DFT results

According to PBEsol, perovskite GdTiO3 (100) (5.6 Å film) has a specific surface energy of 1.30 J m⁻².
According to r2SCAN, monoclinic CoTi2S4 (001) [C2/m] (15.3 Å film) has a specific surface energy of 1.69 J m⁻².
According to HSE06, tetragonal MnFe2Ni (100) [I4/mmm] (6.9 Å film) (remark: doubtful: it includes the strain energy of another functional's geometry) has a specific surface energy of 1.46 J m⁻².
At the r2SCAN level, the (010) surface of Ti5TaN6 [C2/m] (13.5 Å film) shows a specific surface energy of 2.76 J m⁻².
According to r2SCAN, tetragonal LaCoPdP2 (110) [P4/nmm] (6.2 Å film) has a specific surface energy of 1.33 J m⁻².
According to MACE-MPA-0 (machine-learned potential), the (110) surface of NbCu2Zn3 [P4/mmm] (6.0 Å film) has a specific surface energy of 1.38 J m⁻².
According to PBEsol, the (010) surface of CoIn2 [Fddd] (4.7 Å film) has a specific surface energy of 1.07 J m⁻².
According to r²SCAN+D3(BJ), tetragonal Rb2AsOF5 (100) [I4mm] (11.8 Å film) has a specific surface energy of 0.26 J m⁻².
According to LDA, triclinic BaCu2Sb2Se6 (010) [P-1] (20.4 Å film) (remark: doubtful: it includes the strain energy of another functional's geometry) has a specific surface energy of 0.16 J m⁻².
At the r2SCAN level, orthorhombic Pd4Au3 (010) [Immm] (9.9 Å film) shows a specific surface energy of 1.54 J m⁻².
At the LDA level, the (110) surface of Ba2Zn [I4/mmm] (11.5 Å film) (remark: doubtful: it includes the strain energy of another functional's geometry) shows a specific surface energy of 0.66 J m⁻².
According to PBEsol, CuAl2-type FeGe2 (100) (11.6 Å film) has a specific surface energy of 1.57 J m⁻².
According to PBEsol, trigonal Ba6Pd2Zn (11-20) [P-31m] (3.9 Å film) has a specific surface energy of 0.48 J m⁻².
At the PBEsol level, orthorhombic La4GeP2 (010) [Cmcm] (13.7 Å film) shows a specific surface energy of 1.20 J m⁻².
At the r²SCAN+rVV10 level, a (001)-oriented surface of tolovkite (IrSbS) [P2_13] (15.1 Å film) shows a specific surface energy of 1.52 J m⁻².
According to r2SCAN, the (101) surface of SrFe2P2 [I4/mmm] (10.7 Å film) (remark: doubtful: it includes the strain energy of another functional's geometry) has a specific surface energy of 1.27 J m⁻².
According to PBEsol, the (10-10) surface of Mg6PtAg2 [P-3m1] (16.2 Å film) (remark: doubtful: the cells may differ in a second way, such as a distortion that only some of them made, so their differences needn't come from the stated change) has a specific surface energy of 0.98 J m⁻².
According to PBEsol, tetragonal CaAg2GeSi (100) [I4mm] (6.4 Å film) has a specific surface energy of 1.10 J m⁻².
According to PET-OMAD-S (machine-learned potential), trigonal Mg3RhCu2 (10-10) [P-3m1] (11.4 Å film) has a specific surface energy of 1.29 J m⁻².
At the rVV10 level, trigonal Nb4Mo3Ru2 (10-10) [P-3m1] (7.7 Å film) (remark: doubtful: it includes the strain energy of another functional's geometry) shows a specific surface energy of 2.92 J m⁻².
At the r2SCAN level, rhombohedral PdCu2Sn4 (10-11) [R-3m] (11.0 Å film) shows a specific surface energy of 0.70 J m⁻².
According to PET-OMat-S (machine-learned potential), trigonal PtNiAgAl3 (11-20) [P3m1] (5.8 Å film) has a specific surface energy of 1.22 J m⁻².
At the LDA level, scheelite-type ScVO4 (001) (7.9 Å film) (remark: doubtful: it includes the strain energy of another functional's geometry) shows a specific surface energy of 0.91 J m⁻².
At the rMS-RPBEl level, tetragonal BaRh2B2 (101) [I4/mmm] (3.7 Å film) (remark: doubtful: it includes the strain energy of another functional's geometry) shows a specific surface energy of 1.36 J m⁻².
According to PBEsol, zircon-type CeSiO4 (110) (9.9 Å film) has a specific surface energy of 0.96 J m⁻².
At the PET-OMAD-S (machine-learned potential) level, monoclinic Ga8Al3 (100) [C2/m] (12.8 Å film) shows a specific surface energy of 0.60 J m⁻².
According to r2SCAN, rhombohedral Pt3Ni (11-20) [R-3m] (5.4 Å film) has a specific surface energy of 2.25 J m⁻².
At the PBEsol level, monoclinic SrRuSi2 (010) [P2_1/m] (8.1 Å film) shows a specific surface energy of 1.32 J m⁻².
According to PBEsol, the (100) surface of CdZn2S3 [Imm2] (9.7 Å film) has a specific surface energy of 0.48 J m⁻².
According to HSEsol+SOC, rhombohedral SrPtO3 (11-20) [R-3] (5.5 Å film) (remark: doubtful: it includes the strain energy of another functional's geometry) has a specific surface energy of 1.23 J m⁻².
At the HSE06 level, monoclinic MgSbSe2I (100) [C2/m] (13.2 Å film) shows a specific surface energy of 0.14 J m⁻².
According to r2SCAN, rhombohedral Au2AgCuIn (11-20) [R3m] (8.9 Å film) has a specific surface energy of 0.61 J m⁻².